formula	symmetry	system	measured	method	result
Mn2Pt3Ni3	Pmmm	-	-	DFT (PBEsol)	lattice parameter a 3.658 Å; lattice constant b 3.736 Å; c-axis lattice parameter 7.441 Å; D_calc 14.23 g/cm^3; average nearest-neighbour interatomic distance 2.573 Å; avg. distance from Mn to its 12 NNs 2.620 Å
GeO2 (germanium dioxide)	#141	-	GeO2 (phase not stated): density 4.228 g/cm³ (298 K)	DFT (PBEsol)	lattice parameter a 3.722 Å; c-axis lattice parameter 9.107 Å; D_calc 5.509 g/cm^3; average nearest-neighbour interatomic distance 1.878 Å; avg. distance from Ge to its 6 NNs 1.895 Å
PbSe (lead selenide)	-	nanosheet, two layers, parallel, Pb over Se	-	rev-vdW-DF2	lattice parameter a 4.035 Å; average nearest-neighbour interatomic distance 2.811 Å; separation of the outermost nuclei along the surface normal 6.901 Å; centre-to-centre interlayer spacing 5.328 Å
NbS2 (niobium disulfide)	-	nanosheet, two layers, parallel, S over a hollow	-	PBE+D3(BJ)	lattice parameter a 3.303 Å; average nearest-neighbour interatomic distance 2.467 Å; separation of the outermost nuclei along the surface normal 9.069 Å; centre-to-centre interlayer spacing 5.931 Å
PdAs2 (palladium diarsenide)	#15	-	PdAs2 (pyrite, Pa-3): density 7.94 g/cm³ (298 K)	DFT (PBEsol)	lattice parameter a 7.004 Å; lattice constant b 6.201 Å; c-axis lattice parameter 6.204 Å; D_calc 7.342 g/cm^3; average nearest-neighbour interatomic distance 2.425 Å; lattice angle β of the conventional cell 120.6 degrees
AuInSe2	-	sheet, two layers, parallel, Au over Se	-	PBE+D3(BJ)	lattice parameter a 4.326 Å; average nearest-neighbour interatomic distance 2.581 Å; separation of the outermost nuclei along the surface normal 10.54 Å; centre-to-centre interlayer spacing 6.834 Å
MgCdHgTe3	#44	-	-	r2SCAN meta-GGA	lattice parameter a 4.637 Å; lattice constant b 4.637 Å; c-axis lattice parameter 19.44 Å; D_calc 5.721 g/cm^3; average nearest-neighbour interatomic distance 2.818 Å; avg. distance from Cd to its 4 NNs 2.841 Å
MoSTe	-	nanosheet, two layers, turned 180°, S over Te	-	PBE+D3(BJ)	lattice parameter a 3.318 Å; average nearest-neighbour interatomic distance 2.515 Å; separation of the outermost nuclei along the surface normal 10.42 Å; centre-to-centre interlayer spacing 7.031 Å
Al2MnNi	#123	-	-	DFT (PBE)	lattice parameter a 2.801 Å; c-axis lattice parameter 6.419 Å; D_calc 5.525 g/cm^3; average nearest-neighbour interatomic distance 2.526 Å; avg. distance from Al to its 13 NNs 2.666 Å
Hf2N2IBr	-	nanosheet, two layers, turned 180°, I over N	-	PBE+D3(BJ)	lattice parameter a 3.639 Å; average nearest-neighbour interatomic distance 2.415 Å; separation of the outermost nuclei along the surface normal 16.80 Å; centre-to-centre interlayer spacing 10.07 Å
WS2 (tungsten disulfide)	-	nanosheet, two layers, parallel, S over S	-	PBE+D3(BJ)	lattice parameter a 3.156 Å; average nearest-neighbour interatomic distance 2.409 Å; separation of the outermost nuclei along the surface normal 9.836 Å; centre-to-centre interlayer spacing 6.682 Å
cubic BaTiO3	Pm-3m	-	a = 4 Å (cubic perovskite, approximate), density 6.02 g/cm³ (cubic)	DFT (PBEsol)	lattice parameter a 3.982 Å; D_calc 6.133 g/cm^3; average nearest-neighbour interatomic distance 2.156 Å; avg. distance from Ba to its 12 NNs 2.816 Å